At the r²SCAN with HSE06 band edges level, substitutional Bi on the Se site (Bi_Se) in S3SeZn4 (No. 215) (chemically ordered alloy) (remark: such peaks were too low in GaN; this method missed its lab check on levels) shows an emission peak energy for radiative hole capture in charge state -1 of 1.23 eV.

According to r2SCAN, an O atom (neighbours Zn at 1.98 Å (which has 5 O), Zn at 1.99 Å (5 O), In at 2.09 Å (6 O), In at 2.40 Å (5 O); 2.6 Å from the defect) at an O vacancy holding one H (charge -1; as H on metal; the missing O was bonded to 1 In and 2 Ga; nearest metals Ga at 1.7 Å, Ga at 1.8 Å, In at 2.4 Å, Zn at 2.8 Å and Zn at 3.2 Å) in amorphous InGaZnO4 (remark: not checked against measurements; a learned potential made the glass; metals trap two of the electrons, and in HSE06 such forms are almost never as stable as charge +1; without the cell's charged background, about 0.2 eV higher per unit of positive charge; with the core hole its sign may differ) has an initial-state contribution to the O 1s binding energy shift from the average over O atoms in the defect-free film of -0.37 eV and an initial-state contribution to the O 1s binding energy shift, referenced to the same atom with no defect present of -0.47 eV.

At the r²SCAN+rVV10 level, a surface Hf atom (bonded to 4 F and 4 O; 2.2 Å below the adsorbate-free surface's top heavy atom) beside intact adsorbed BuSH on fluorinated monoclinic HfO2(-111), with 18.3 F per nm² (coverage 0.76 per nm²) (remark: the surface is metastable, as it has a lower form; a bond of the surface opens) shows a shortest Hf-F bond distance of 1.90 Å, a longest Hf–F bond length of 2.23 Å, a shortest Hf-O bond distance of 2.10 Å and a longest Hf–O bond length of 2.39 Å.

According to RPBE ΔSCF on r²SCAN+rVV10 geometries, a surface Mo atom (bonded to 10 Mo, and to Br of the adsorbate; level with the adsorbate-free surface's top heavy atom; one of 9 alike) beside reacted SiBr4 (split into BrSi (on Mo) and 3 × Br (on Mo)) on bare (110)-oriented molybdenum surface (coverage = 0.89/nm2) (remark: its lab check passed, but had no case like this; other products may be lower) has a Mo 3d5/2 core-level binding energy (CLBE, Fermi-level reference, aligned to one measured peak) of 227.72 eV and a ΔE_B(Mo 3d5/2) relative to the substrate line of -0.17 eV.

According to ωB97M-V/SMD//B3LYP-D4, the aqueous Si(OSiH3)(OH)2-OSiH3 + H3PO4 reaction (Si–O cleavage, SiO2 cluster model) (1 extra explicit H2O, 1 M etchant, associative mechanism) (remark: this method missed its lab check) has a Gibbs energy ΔG of the post-reactive complex relative to the reactants at infinite separation (25 °C) of 27.9 kJ mol⁻¹.

At the PBE0-D3(BJ)//ωB97X-D3(BJ) level, the gas-phase reaction IrCl3 + N2H4 → Ir(NH2NH)Cl2 + HCl (remark: the same calculation in ωB97M-V missed its lab check on transition metals' reaction enthalpies; strong spin-orbit coupling is left out) shows a heat of reaction ΔH at 298 K of -68.7 kJ mol⁻¹.

According to ωB97X-D3(BJ), gaseous CoCp(chd)⁻ (doublet, anion of: (1,3-cyclohexadiene)(cyclopentadienyl)cobalt) has a zero-point energy of 5.577 eV.

According to r²SCAN+rVV10, 4H-SiC(11-20) with 0.9 S per nm² adsorbed onto the initially bare surface (lateral cell area of 1.07 nm²) has an initial mean Bader charge of surface C later bonded to 1 added S of -2.78 e, a mean atoms-in-molecules (AIM) Bader charge after the modification for surface C having 1 added S in its coordination shell of -2.17 e, an initial mean bond distance to back-bonded Si neighbors, intact bonds, for surface C that takes up 1 added S of 1.799 Å and a mean C–Si back-bond length after modification, intact back bonds of surface C bonded to 1 added S of 1.906 Å.

According to PBEsol, the band of the Si-N stretch of NH2 bonded to Si (3 modes per cell) at the reacting site before the step N-H* + Si(nPr)Cl3 → N-Si(nPr)Cl2* + HCl on NH2/NH-terminated β-Si3N4(0001) (6.0 NH2 nm⁻², 6.0 NH nm⁻²) (lateral cell size 1.5 nm²) (remark: not checked against measurements; rough, from few k-points) has an in-plane infrared intensity I_x + I_y per cell of 360 km/mol.

At the rev-vdW-DF2 level, the band of the C-C stretch of CH bonded to two C and Hf (the lower in wavenumber of 2 such; one mode per cell) at the reacting site after the step O-H* + Hf(MeCp)2Me(OMe) → O-Hf(MeCp)Me(OMe)* + MeCpH on α-cristobalite SiO2(101) with 4.9 single silanols per nm² (1.6 nm² cell) (remark: not checked against measurements; the product may have lower forms) shows a per-cell infrared absorption intensity for light polarized normal to the surface of 0.0 km/mol.

At the r²SCAN on HSE06 geometries level, substitutional F on the O site next to substitutional P on the Si site (F_O–P_Si) in N2OSi2 (No. 36) (charge -1, spin 1/2, about C1 symmetry, nucleus: F with 1 Si at 1.59 Å, part of the defect, 3.33 Å from the atom with the most spin) (remark: this charge is never the stable one; in a test radical the isotropic part was over 25% off the all-electron value) shows a Fermi contact hyperfine constant for ¹⁹F of -1.24 MHz and a ¹⁹F axial hyperfine parameter (A∥ − a_iso)/2 of 1.01 MHz.

At the rev-vdW-DF2 level, the reaction Hf(N(CH3)2)3(Cp)* + H* → Hf(N(CH3)2)2(Cp)* + HN(CH3)2* on Hf/N-terminated HfN(100) (remark: this method puts whole depositions too far uphill) shows a surface reaction energy ΔE, each adsorbate in its own cell of -0.53 eV.

At the LAK on r²SCAN geometries level, a Zn atom (bonded to 5 O; to 4 O without the defect; 2.52 Å from the defect) at interstitial H (charge -1; as a hydroxyl; nearest metals Zn at 2.5 Å, Zn at 2.6 Å, Zn at 2.7 Å, Zn at 2.7 Å and Zn at 2.8 Å) in amorphous In-Zn mixed oxide with a molar In-to-Zn ratio of 1:3 (remark: such values missed their lab check; a learned potential made the glass; it may ionize in a larger cell; metals trap two of the electrons, and in HSE06 such forms are almost never as stable as charge +1; includes a lasting rearrangement of the glass) shows a C_Q(⁶⁷Zn) of 26.0 MHz.

According to RPBE//rev-vdW-DF2, the splitting of surface-bound WF6 into adsorbed WF5 and one fluorine adatom on the silicon-terminated (112) face of tetragonal WSi2 precovered with 4.8 iodine atoms per square nanometer (simulation cell of 1.24 nm² in the surface plane) (remark: the surface itself rearranges; the layer rearranges into a higher form than its reference, and a lower one may exist; the barrier may be far too high, as the top wasn't joined to the reactant; no saddle, as the path falls straight to the products) has a maximum energy along the proposed reaction path, relative to the gas-phase reactant of 1.74 eV.

At the rev-vdW-DF2 level, the reaction Ni(iPr-amd)2* → Ni(CH3CH(CH3)NC(CH2)NCH(CH3)CH3)(iPr-amd)* + H* on Ni/Si-terminated NiSi(111) precovered with 1.3 N(CH3)2 per nm² (1.54 nm² cell, iPr-amd: N,N'-diisopropylacetamidinate) (remark: this method missed its lab check on clean surfaces' barriers; the layer rearranges into a higher form than its reference, and a lower one may exist) shows a transition-state energy relative to the adsorbed reactant of 1.12 eV.

According to PBEsol ΔSCF on r²SCAN+rVV10 geometries, an O atom (in C3H8O2Ti; bonded to H and Ti; accepting an H bond from O, donating an H bond to O) of the adsorbed product of the step (O)2Ti(OiPr)2* + H2O → (O)2Ti(OH)(OiPr)* + iPrOH (earlier: Ti(OiPr)4 binds at O-H and loses OiPr as iPrOH, then the grafted group loses OiPr as iPrOH to another O-H) on TiO2(001) (anatase, hydroxylated, terminal OH at 4.7 nm⁻²) (coverage = 0.78/nm2) (remark: not checked against measurements; the real surface's full reconstruction is left out; the product may have lower forms) has an O 1s binding energy shift relative to O bonded to 2 H in gas-phase H2O of -3.36 eV.

At the HSE06 level, N substituting for O near the a-Al2O3/a-InGaZn4O7 interface (interface 1, depth 6.4 Å into a-InGaZn4O7, CN(Ga) = 1, CN(In) = 1, CN(Zn) = 2) (remark: one site in one model; a nearby site is lower; a lower state of another sort isn't counted; includes a wider rearrangement of the stack; not converged with the cell's size; this method missed its lab check) shows an E_t − E_v (+5/+2), a-InGaZn4O7 of 1.34 eV, a thermodynamic transition level (+5/+2), energy below the conduction band minimum of amorphous InGaZn4O7 of 1.13 eV, an E_t − E_v (+5/+2), a-Al2O3 of 1.01 eV and a thermodynamic transition level (+5/+2), energy below the conduction band minimum of amorphous Al2O3 of 4.43 eV.

At the HISS level, an O vacancy near the interfaces of ZrO2 over SiO2 on Si(001) (0.8 Å into the amorphous SiO2 from interface 3, the second interface of SiO2 with ZrO2, at a site bonded to 1 Si + 2 Zr, Fermi level at the VBM of Si, against O2 molecules) (remark: one site in one model; not checked against measurements) shows a formation energy of the +1 charge state of 5.80 eV and a formation energy of the -1 charge state of 8.01 eV.

At the r2SCAN level, an In atom (bonded to 5 O; 2.88 Å from the defect) at interstitial H (charge -1; as a hydroxyl; nearest metals Zn at 2.5 Å, Zn at 2.5 Å, In at 2.7 Å, In at 2.9 Å and Zn at 3.0 Å) in amorphous In-Zn mixed oxide with a molar In-to-Zn ratio of 1:2 (remark: not checked against measurements; a learned potential made the glass; it may ionize in a larger cell; metals trap two of the electrons, and in HSE06 such forms are almost never as stable as charge +1; includes a lasting rearrangement of the glass; without the cell's charged background, about 0.2 eV higher per unit of positive charge; with the core hole its sign may differ) shows an initial-state contribution to the In 1s binding energy shift from the average over In atoms in the defect-free film of 0.15 eV and an initial-state contribution to the In 1s binding energy shift, referenced to the same atom with no defect present of -0.12 eV.

At the TASK on r²SCAN+rVV10 geometries level, a tetragonal BaTiO3(001) thin film (space group P4mm) with platinum (001) top and bottom electrodes shorted together (17 cation planes thick, ending in TiO2, fcc Pt strained to fit the film, abrupt single-domain model, with Sn in place of all the outermost cations at its top interface, polarized toward the top interface, reached by spontaneous reversal from the opposite polarity) (remark: not checked against measurements) shows an out-of-plane internal field E_int in the film (positive if parallel to the polarization) of 3.7 MV/cm.

According to binary-encounter-Bethe (BEB) theory on G0W0 levels//ωB97X-D3(BJ), gaseous Mg(SH)2 (name: bis(sulfanyl)magnesium) (remark: this method missed its lab check) has a maximum of the total ionization cross section σ_ion(E) for electron collisions of 11.8 Å².

According to PBEsol (partly with r²SCAN force constants) + T-matrix, substitutional Zr on the B site (Zr_B) in cubic BN (charge state +1) (remark: not checked against measurements; the defect's scattering is probably a little low; a charged defect's resonance can depend on the cell's size; from a small supercell, whose images affect the defect strongly) has a lowest resonance frequency in phonon scattering from the phase shifts, including broad resonances of 4.4 THz.

At the HSE06 level, a V_O–Cl pair near the amorphous SiO2/β-Ga2O3(-201) heterointerface (β-Ga2O3, d = 1.0 Å from interface 1) (remark: one site in one model) shows a net spin moment, q = 0 of 1 μB, a d_min of the Cl atom (bond to Ga, q = 0) of 2.257 Å, an IAO-based partial atomic charge on Cl at total charge 0 of -0.05 e and a Hirshfeld spin moment of the Ga atom carrying the most spin, charge state 0 of 0.52 μB.

At the HSE06 on r²SCAN geometries level, an O atom (bonded to 2 In and 1 Ga; to 2 In and 2 Ga without the defect; 3.74 Å from the defect) at interstitial H (charge -1; as H on metal; nearest metals In at 1.8 Å, In at 2.0 Å, Ga at 3.1 Å, Ga at 3.5 Å and Ga at 3.7 Å) in amorphous In-Ga mixed oxide with a molar In-to-Ga ratio of 1:1 (remark: such values missed their lab check; a learned potential made the glass; usually not the lowest form at this charge) shows a nuclear quadrupole coupling constant C_Q of ¹⁷O of 4.86 MHz.